DFT (LDA) run on La2YScO6 (R3), Ba substituting for La (site 2 of 2), 1 in 6 (remark: doubtful: the moment doesn't fit the electron count, so bands are partly filled on this k-mesh) finished: computed largest Eg near the Fermi energy = 3.702 eV, computed HOMO-LUMO energy gap ΔEHL = 0.000 eV
DFT-PBEsol run on Sc2Ti2SiGe (Imma, no. 74) finished: formation energy = -0.75 eV/atom
EV93 run on BaCa2ZnSe4 (Cmcm, no. 63), neutral Se vacancy defect (next to 4 Ca), periodic cell with 32 atoms (remark: doubtful: the moment doesn't fit the electron count, so bands are partly filled on this k-mesh) finished: total magnetization of the cell = 0.917 Bohr magnetons, maximum spin magnetic moment on a single atom = 0.023 Bohr magnetons
MACE-MPA-0 (machine-learned potential) run on AsNO (Cc) finished: incompressibility = 26 GPa
r²SCAN+SOC run on MgCd3STe3 (R3m, no. 160), (11-20)-oriented surface, film 6.7 angstroms in thickness (remark: doubtful: it includes the strain energy of another functional's geometry) finished: γ_surf = 0.32 J/m2
DFT-r2SCAN run on SnGe5Si8 (R3m), neutral Si vacancy (site 8 of 8), 42-atom cell (remark: doubtful: a label or description may not fit the structure that was computed) finished: mean radial displacement of the defect's first coordination shell (positive outward) = -0.536 Å
SevenNet-l3i5 (machine-learned potential) run on Sr2Ir4SnSb3 (C222, no. 21), Cd-for-Sb substitution (5-fold site), substituted fraction x = 1/9 finished: ΔE_sub = 1.40 eV
DFT-r2SCAN run on trigonal silver fulminate (AgNCO) (R-3, no. 148), Cu-for-Ag substitution, substituted fraction x = 1/6 finished: ΔE_sub = -0.25 eV
PET-OMat-S (machine-learned potential) run on sodium manganese trichloride (NaMnCl3) (R-3, no. 148), neutral Na vacancy defect, relative to the pure elements, supercell of 30 atoms finished: formation enthalpy = 3.08 eV
DFT-HSE06 run on ordered Na0.125Li0.875O (Imm2, no. 44) finished: formation energy = -1.38 eV/atom
DFT-PBEsol run on Al4Ga4SeSTe10 (P1) finished: mean bond length at the Se site for 3-fold coordination = 2.495 Å
DFT-r2SCAN run on Hf2B3 (Cmcm), Ga substituting for B (site 3 of 3), 1 in 30 finished: ΔE_sub = 1.92 eV